[HSE06 on r2SCAN geometries] amorphous InGaZnO4, O atom (bonded to 1 In and 3 Zn; 3.39 Å from the defect) at an O vacancy holding one H (charge +1; as H on metal; the missing O was bonded to 2 In, 1 Ga and 1 Zn; nearest metals In at 2.0 Å, Zn at 2.1 Å, Ga at 2.2 Å, In at 2.8 Å and Zn at 3.2 Å) (remark: such values missed their lab check; a learned potential made the glass): NQCC C_Q for ¹⁷O = 3.81 MHz
[HSE06 on r2SCAN geometries] In-Ga-Zn oxide (amorphous, 4:2:3 metal atomic ratio), O atom (bonded to 1 Ga and 2 Zn; 3.28 Å from the defect) at an O vacancy holding one H (charge +1; as H on metal; the missing O was bonded to 2 In and 1 Zn; nearest metals In at 2.0 Å, Zn at 2.1 Å, In at 2.1 Å, Ga at 3.5 Å and In at 3.5 Å) (remark: such values missed their lab check; a learned potential made the glass): NQCC C_Q for ¹⁷O = 4.65 MHz
[r2SCAN] a-In-Ga-O (cation ratio In:Ga = 1:5), O atom (bonded to 3 Ga; 3.37 Å from the defect) at interstitial H (charge +1; as a hydroxyl; nearest metals Ga at 2.3 Å, Ga at 2.6 Å, Ga at 2.6 Å, Ga at 2.7 Å and Ga at 2.9 Å) (remark: such values missed their lab check; a learned potential made the glass): NQCC C_Q for ¹⁷O = 3.92 MHz, ηQ = 0.50
[LAK on r2SCAN geometries] In-Ga-Zn oxide (amorphous, 3:2:1 metal atomic ratio), O atom (of a hydroxyl; neighbours Ga at 2.02 Å (which has 5 O), Zn at 2.19 Å (5 O), In at 2.34 Å (4 O); H at 0.973 Å; 0.97 Å from the defect) at interstitial H (charge -1; as a hydroxyl; nearest metals Zn at 2.6 Å, Ga at 2.6 Å, In at 2.8 Å, Ga at 2.9 Å and Zn at 3.3 Å) (remark: such values missed their lab check; a learned potential made the glass; metals trap two of the electrons, and in HSE06 such forms are almost never as stable as charge +1; includes a lasting rearrangement of the glass): NQCC C_Q for ¹⁷O = -6.48 MHz, ηQ = 0.14